formula & system & method & remark & result \\
\hline
Σ3 (111) symmetric tilt grain boundary about the [11̄0] axis in CsCl-type RuAl, with S substituting for Ru & solute coverage 3.24 atoms/nm² & PBEsol + Landauer transport & the same calculation in r2SCAN missed its lab check on pure metals' clean boundaries; may not be converged & ΔγGB (specific resistance change from the clean GB) 0.53 fΩ m²; areal resistance 2.03 fΩ m²; average reflection probability R 73.7 %; area-normalised Landauer conductance, G/A 0.3639 ×10¹⁵ S/m² \\
anatase TiO2 with 1 In for Ti and 1 Ta for Ti in 8 formula units & lowest arrangement found, stress-free & DFT (PBEsol) & the same calculation in r2SCAN+rVV10 missed its lab check; these methods wrongly put other TiO2 phases below rutile & total energy referenced to the rutile polymorph -37.1 meV per formula unit \\